{"compound": "methyl-terminated amorphous SiO2 with residual OH (2.8 Si-CH3 and 1.4 OH per nm²), a model of SiOCH", "system": "reaction [C4H9O3P]H* + Ru(EtCp)2 → [C4H9O3P]Ru(EtCp)* + EtCpH (Ru(EtCp)2 = bis(ethylcyclopentadienyl)ruthenium) at a full inhibitor layer of butylphosphonic acid (bound by BuPO3H2 + OH* → PC4H10O3* + H2O; 0.7 per nm²), A = 1.45 nm², P = 10 Pa", "method": "transition-state theory on HSE06-D3(BJ)//r2SCAN+rVV10", "remark": "not checked against measurements; one patch of a glass that a learned potential made; the slab may have a lower form; with estimated vibrations", "Arrhenius activation energy for reaction from the adsorbed state (250 °C) [eV]": 2.12, "log k (base 10, k in s⁻¹) for the surface reaction from the adsorbed state at 250 °C": -7.3, "log10 of the backward rate constant (s⁻¹) at 250 °C": 5.5, "Arrhenius desorption energy E_des of the gaseous product, T = 250 °C [eV]": 1.15, "250 °C desorption rate constant of the gaseous product, as log10(k/s⁻¹)": 8.1, "log10 of the fraction of impinging molecules that react at 250 °C": -16.9}